| formula | case | method | remark | quadrupole coupling eQVzz/h of ²⁷Al [MHz] | net spin on the atom (in its Voronoi cell) [electrons] |
|---|---|---|---|---|---|
| α-aluminum(III) oxide | Na substitutional on Al (Na_Al), charge +1, spin 3/2, about C3 symmetry, nucleus: Al with 6 O at 1.78 to 2.03 Å, 1.96 Å from the atom with the most spin, mean of 3 alike | r2SCAN on HSE06 geometries | the ground state is unsure | 4.67 | -0.006 |
| w-aluminium nitride | Zr substitutional on Al neighboring a Zr substitutional on Al (Zr_Al–Zr_Al), charge +1, spin 1/2, about Cs symmetry, nucleus: Al with 4 N at 1.88 to 1.89 Å, 5.33 Å from the atom with the most spin | r2SCAN on HSE06 geometries | - | 1.44 | 0.004 |